Simulation summary

| formula | method | remark | base-10 logarithm of the per-site forward rate constant in s⁻¹ at 200 °C and unit coverages | base-10 logarithm of the per-site forward rate constant in s⁻¹ at 300 °C and unit coverages | base-10 logarithm of the per-site forward rate constant in s⁻¹ at 400 °C and unit coverages | log10 k_b (s⁻¹ per site, unit coverages) at 300 °C |
|---|---|---|---|---|---|---|
| reaction of adsorbed RuCl4 with adsorbed AlH3 to form adsorbed AlH3Cl and RuCl3 on Ru(0001) | harmonic transition-state theory on optB88-vdW//rev-vdW-DF2 | the same calculation in rev-vdW-DF2 missed its lab check on barriers; the saddle is only one stage's, and another may be higher; DFT didn't follow the whole path | 8.5 | 9.2 | 9.7 | 4.3 |